Simulation summary

## KRhTe2 (R-3m, no. 166)
r²SCAN results
remark: doubtful
direction-averaged hole mass m_h (harmonic mean): 0.644 m_e

## Ta2W4Ti (R-3m)
SOGGA results
mean atomic volume: 16 Å³ per atom

## HgZn3S2Se2 (P3m1)
GGA-PBEsol results
remark: doubtful
static dielectric constant ε_0: 12

## GaAl2As3 (P3m1, no. 156), +1% biaxial strain in the (10-10) plane
WC results
theoretical bandgap energy: 0.9 eV